First-principles data

1. RbNbS₆ (Cc): DFT-HSE06 computed lowest direct bandgap 2.71 eV, bandgap calculated with spin–orbit coupling (SOC) 2.63 eV
2. ZrNbN (P4/nmm): DFT-r2SCAN formation energy from the elements -1.26 eV atom⁻¹
3. RuIrZnSn (F-43m): DFT-r2SCAN Ru 4d orbital occupancy per atom 7.8, occupied Ru 4d band centre relative to E_F -1.97 eV, Ir 5d orbital occupancy per atom 8.3, occupied Ir 5d band centre relative to E_F -2.76 eV, Zn 3d orbital occupancy per atom 10, occupied Zn 3d band centre relative to E_F -7.20 eV
4. Sr₂MgPd₄Ga₃ (P-4m2): DFT-r2SCAN EFG tensor eigenvalue V_zz for Sr 1.29 ×10²¹ V/m², EFG asymmetry parameter η at the Sr site 0.93, magnitude of C_Q(Sr) 9.49 MHz, highest-frequency Sr NQR line 1.46 MHz, EFG tensor eigenvalue V_zz for Mg 0.79 ×10²¹ V/m², EFG asymmetry parameter η at the Mg site 0.00
5. Ti₁₂RhGa₃ (P4/mmm): DFT-r2SCAN ⟨V_Bader⟩(Ti) 13.6 Å3, ⟨V_Bader⟩(Rh) 26.5 Å3, ⟨V_Bader⟩(Ga) 22.8 Å3
6. LaOsGeSi (P2₁/m): DFT-r2SCAN Ge 4s orbital occupancy per atom 1.4, occupied Ge 4s band centre relative to E_F -8.74 eV, Ge 4p orbital occupancy per atom 2.8, occupied Ge 4p band centre relative to E_F -2.87 eV, Si 3p orbital occupancy per atom 2.6, occupied Si 3p band centre relative to E_F -4.14 eV
7. CsPd₂Cl₅ (Pnma): r2SCAN+rVV10 average electron effective mass 2.90 m_0
8. Ta₂Ru₃Pt₃ (Pmmm): DFT-r2SCAN resistivity–mean free path product along the worst axis 21.6 ×10⁻¹⁶ Ω m²
9. Fe₂RhPd₂ (C2/m): DFT-r2SCAN plasma frequency ω_p 5.21 eV, r.m.s. Fermi speed 4.95 ×10⁵ m/s, interconnect figure of merit ρλ 11.5 ×10⁻¹⁶ Ω m², minimum plasma frequency 4.97 eV, largest intraband plasma frequency 5.42 eV, resistivity scaling figure of merit ρλ for the best axis 9.76 ×10⁻¹⁶ Ω m²
10. RbMg4Sb3 (P4/mmm): DFT-r2SCAN r²SCAN bandgap excluding SOC 1.12 eV
11. CsLiPuO3 (P21/m): r2SCAN+U magnitude of m_s(Pu) with SOC 3.34 μB, net μ_spin (SOC) 3.86 μB per formula unit
12. Ca₈Pt₂Ga (C2/m): DFT-r2SCAN bandgap calculated with spin–orbit coupling (SOC) 0.00 eV